Crystal; Case; Method; Remark; Transition level above valence band of 4H-SiC (+2/+1) [eV]
near-interfacial C atom occupying one Si site in a stack of SiO2 on the polar planes of 4H-SiC; 4H-SiC(000-1) C-face/SiO2, interface no. 2, 1.4 Å on the semiconductor side; r2SCAN; "one site in one model; a metastable level in HSE06; includes a wider rearrangement of the stack; the same calculation in HSE06 missed its lab check"; 0.66